First-principles data

HSE06 gives Al2Ga3Sb3Se3 (Pmm2) (remark: doubtful: it includes the strain energy of another functional's geometry) a ΔE_mix vs. Pmm2 Al5Sb3Se3 and Pmm2 Ga5Sb3Se3 of 19.51 meV atom⁻¹.

MS0 gives Al4GaSb3Se3 (Pmm2) (remark: doubtful: it includes the strain energy of another functional's geometry) a ΔE_mix vs. Pmm2 Al5Sb3Se3 and Pmm2 Ga5Sb3Se3 of -24.53 meV atom⁻¹.